First-principles data

[r2SCAN + transition-state theory] interstitial O in amorphous In-Ga-Zn oxide (In:Ga:Zn = 5:1:3), mean over sites (remark: a learned potential made the glass; not checked against measurements; it may sooner change its charge at most sites; a lower hop is often missed): log10 of the lowest-barrier hop's rate per second (charge -2, the spare oxide ion moves on, at 100 °C) = 1.3, log10 of the lowest-barrier hop's rate per second (charge -2, the spare oxide ion moves on, at 250 °C) = 4.8, log10 of the lowest-barrier hop's rate per second (charge -2, the spare oxide ion moves on, at 400 °C) = 6.8
[r2SCAN on r2SCAN+rVV10 geometries] pristine Ir(111), surface Ir atom (bonded to 9 Ir, and to Ti of the adsorbate; 0.1 Å above the adsorbate-free surface's top heavy atom) beside intact adsorbed TiBr4, areal coverage of 0.98 per square nanometer: Bader charge of Ir (ground state) = -0.37 e, Bader charge of Ir (with the core hole, counting its charge) = -0.49 e